Calculated properties

HSE06 hybrid DFT run on hexagonal Sn3Al2Ba [P6/mmm], constrained to the BaGa2Sn3 lattice finished: calculated bandgap = 0.0 eV
r2SCAN meta-GGA run on hexagonal Cu2SrMg [P6_3/mmc] finished: atomic volume = 23 A^3/atom
PET-OMAD-S (machine-learned potential) run on KLuO2 [P63/mmc] finished: Voigt–Reuss–Hill shear modulus = 48.83 GPa, Hill-averaged Young's modulus = 115.8 GPa, C11 = 157.1 GPa, C12 = 73.04 GPa, C13 = 9.58 GPa, C33 = 95.38 GPa
DFT-LDA run on hexagonal AlB2N3 [P6_3mc], under 4 GPa pressure finished: atomic volume = 7 A^3/atom